| Compound | Symmetry | Functional | Result |
|---|---|---|---|
| orthorhombic FrAuNpSe3 | Cmcm | r2SCAN+rVV10 | μ_Au -0.05 μB; μ_Np 3.11 μB |
| orthorhombic CePtZn | Pnma | r2SCAN | μ_Ce 0.90 μB |
| monoclinic Rb3Na2AgF9 | C2/m | r2SCAN | μ_Ag 0.55 μB |
| trigonal NiFeIrO6 | P-31c | r2SCAN+U | μ_Ni -1.59 μB; μ_Fe 3.87 μB; μ_Ir 0.75 μB; μ_O 0.20 μB |
| triclinic C24H16Cl2CuN2O4 | P-1 | r2SCAN+rVV10 | μ_N 0.05 μB; μ_Cu 0.64 μB |
| monoclinic CsCoRe2O8 | C2/m | r2SCAN+U | μ_Co 1.93 μB |
| CaIrO3 | P6322 | r2SCAN | μ_Ir 0.22 μB; μ_O 0.06 μB |
| orthorhombic Cr2Rh3Ir3 | Pmmm | r2SCAN | μ_Cr 2.43 μB |
| PbUF7 | P-1 | r2SCAN+rVV10 | μ_U 0.87 μB |
| NaPa2UO8 | F222 | r2SCAN | μ_U 0.88 μB |
| NpNF | Pmmn | r2SCAN | μ_Np 2.63 μB; μ_N -0.15 μB |
| monoclinic Ni5Pd2Pt5 | C2/m | r2SCAN | μ_Pd 0.31 μB |
| monoclinic Fe5Co2 | C2/m | r2SCAN | μ_Co 2.03 μB |
| triclinic C24H18CuN2O8 | P-1 | r2SCAN+rVV10 | μ_N 0.05 μB; μ_Cu 0.65 μB |
| orthorhombic AgMnIn2Te4 | Fmm2 | r2SCAN+rVV10 | μ_Mn 4.33 μB |
| Hf3Zr3MnTe2 | P-62m | r2SCAN | μ_Hf -0.07 μB; μ_Zr 0.07 μB; μ_Mn 2.55 μB |
| cubic MnPuF6 | Fm-3m | r2SCAN+U | μ_Mn 4.19 μB; μ_Pu 3.65 μB |
| tetragonal Hf4CoGa | I422 | r2SCAN | μ_Hf -0.06 μB; μ_Co 1.03 μB |
| rhombohedral Ra3Tc2O9 | R-3m | r2SCAN | μ_Tc 0.48 μB |
| monoclinic Ca8In2Sn | C2/m | r2SCAN | μ_Sn -0.04 μB |
| cubic TiVRhGa | F-43m | r2SCAN | μ_Ti 0.26 μB; μ_V 2.26 μB; μ_Rh 0.07 μB; μ_Ga -0.03 μB |
| triclinic C10H18Cu2N4O10 | P-1 | r2SCAN+rVV10 | μ_Cu 0.66 μB |
| rhombohedral RhPd6Pt12 | R-3 | r2SCAN | μ_Rh 1.32 μB; μ_Pd 0.35 μB |
| Cs4PuBr6 | Cmce | r2SCAN+U | μ_Pu 5.59 μB |
| orthorhombic HfNbRu2 | Pmma | r2SCAN | μ_Nb 0.05 μB |
| orthorhombic BaNi2Sn | Pmmn | r2SCAN | μ_Ni 0.06 μB |
| trigonal Cs2LaNpS4 | P-3m1 | r2SCAN+rVV10 | μ_Np 3.70 μB |
| orthorhombic Ra2AgF6 | Cmce | r2SCAN | μ_Ag 0.56 μB |
| orthorhombic V3Fe4Al | Pmmm | r2SCAN | μ_Al -0.06 μB |
| monoclinic MgZr4Co2In4 | P2/m | r2SCAN | μ_Mg 0.05 μB |
| hexagonal CeIr5 | P6/mmm | r2SCAN | μ_Ce 0.24 μB |
| Hf3Zr3CrBi2 | P-62m | r2SCAN | μ_Cr 2.56 μB |